Computed values

amorphous In-Ga-Zn oxide (In:Ga:Zn = 1:1:4), O atom (neighbours Ga at 1.84 Å (which has 3 O), Ga at 1.86 Å (4 O), Zn at 2.03 Å (4 O); 2.85 Å from the defect) at an O vacancy (charge +1; the missing O was bonded to 2 Ga and 2 Zn; nearest metals Ga at 1.8 Å, Ga at 1.9 Å, Zn at 2.5 Å, Zn at 2.7 Å and Zn at 3.3 Å)
functional: LAK on r2SCAN geometries
remark: not checked against measurements; a learned potential made the glass; it may ionize in a larger cell; this form is never the stable one in HSE06
oxygen-17 isotropic hyperfine coupling (HFC): -54.6 MHz
¹⁷O hyperfine coupling Axx (smallest-magnitude principal value): -46.6 MHz
¹⁷O hyperfine tensor eigenvalue of second-largest magnitude: -46.8 MHz
largest-magnitude principal value of the ¹⁷O hyperfine tensor: -70.4 MHz

antimony-doped R3m InGaZnO4 with a dopant concentration of 1.4×10²¹ cm⁻³ (11.1% of the zinc sites), host crystal with unmixed Ga and Zn layers at its undoped r2SCAN lattice constants, regularly spaced neutral dopants, without spin-orbit effects
functional: TASK on r2SCAN geometries
remark: not checked against measurements
electron Fermi energy (EF − Ec) with the donors replaced by host atoms and their electrons compensated by jellium: 1.262 eV